First-principles data

Formula & Space group & Case & Theory & Remark & Result & experiment \\
\hline
Sc$_2$Mo & #129 & - & DFT (r2SCAN) & the magnetic order is undecided & net magnetic moment μ 0.2 μB per atom & - \\
Pr$_2$Ti$_3$O$_8$Cl$_2$(110) slab & #60 & - & DFT (r2SCAN) & - & surface energy 0.6 J m-2 & - \\
InO(213) slab & #139 & - & DFT (r2SCAN) & - & surface energy 0.9 J m-2 & - \\
Hf$_{24}$MnSi$_{15}$(011) slab & #44 & - & DFT (r2SCAN) & - & surface energy 2.2 J m-2 & - \\
γ-Li$_3$PS$_4$ & - & - & r2SCAN+rVV10 & - & cell volume per atom 19 Å³ per atom & - \\
SmNiSi$_3$ & #107 & - & DFT (r2SCAN) & - & cell volume per atom 16 Å³ per atom & - \\
LuRuO4 & P21/c & - & DFT (r2SCAN) & - & theoretical energy band gap 1.0 eV & - \\
Ca$_{16}$Sn$_{15}$SiO$_{48}$ & #2 & - & r2SCANh & - & formation energy from the elements -2.5 eV/atom & - \\
Sr8Zr7VO24 & P-1 & - & r2SCAN0 & - & ρ 5.49 g/cm3; energy above the lowest-energy combination of other phases 12 meV per atom & - \\
ZrV$_2$C(110) slab & #65 & - & r2SCAN+rVV10 & - & surface energy 2.7 J m-2 & - \\
Sc$_5$Hf$_5$Si$_6$ & #38 & - & DFT (r2SCAN) & - & shear modulus μ 77 GPa; Young's modulus 187 GPa & - \\
Ta5Se2 & I4/mmm & - & rev-vdW-DF2 & - & formation energy from the elements -0.4 eV/atom & - \\
HfRu3B & Pm-3m & - & DFT (r2SCAN) & - & net magnetic moment μ 0.0 μB per atom & - \\
InGa$_{12}$Al$_3$N$_{16}$ & #217 & - & hybrid DFT (HSE06) & - & theoretical energy band gap 3.2 eV & - \\
NdOSe & Cmce & - & hybrid DFT (HSE06) & 4f levels left out & theoretical min. direct gap 2.23 eV; theoretical band-gap energy (incl. SOC) 1.21 eV & - \\
RbErTe$_2$ & #166 & - & DFT (r2SCAN) & - & r2SCAN high-frequency relative permittivity 5.86 & - \\
Sc$_2$Mg$_3$Co(001) slab & #123 & - & DFT (r2SCAN) & on the first side of (001), C next to Mg, H to Sc & r2SCAN dissociative adsorption energy of CH$_4$ (adjacent fragments) 0.40 eV & - \\
BaPt$_3$Au$_2$(10$\bar{1}$0) slab & #191 & - & DFT (r2SCAN) & - & surface energy 1.2 J m-2 & - \\
Ag$_3$Rh$_2$IrS$_6$ & #12 & - & hybrid DFT (HSE06) & - & theoretical energy band gap 1.6 eV & - \\
Mg$_2$GeSe$_4$ & #121 & - & hybrid DFT (HSE06) & - & theoretical energy band gap 3.0 eV & Mg2GeSe4 (orthorhombic, Pnma): band gap = 2.02 eV (single crystal) \\
DyHO & #166 & - & DD-r2SCANH & 4f levels left out & theoretical energy band gap 4.9 eV & - \\
LiLa$_8$Zn$_7$C$_8$ & #8 & - & DFT (r2SCAN) & - & ρ 5.63 g/cm3; energy above the lowest-energy combination of other phases 37 meV per atom; E$_{coh}$ per atom 4.65 eV/atom; density of states at the Fermi energy 0.75 per eV per atom & - \\
CdZn4O5 & Cmc21 & (100) surface & DFT (r2SCAN) & - & surface energy 1.1 J m-2 & - \\
Mn(BF$_4$)F & #62 & - & r2SCAN+U & - & max. atomic moment 4.12 Bohr magnetons; magnetic polarization J 0.00 T; ferromagnetic stabilization energy relative to the lowest competing magnetic order -10 meV per magnetic atom & - \\